Bi6Se2S4Te3 (Cm, #8) / revTPSS (remark: doubtful: it includes the strain energy of another functional's geometry) / mixing energy relative to Bi2Se2Te and Bi2S2Te in the R-3m structure 0.437 meV/atom
Bi6SeS5Te3 (Cm) / LDA (remark: doubtful: it includes the strain energy of another functional's geometry) / mixing energy relative to Bi2Se2Te and Bi2S2Te in the R-3m structure 0.254 meV/atom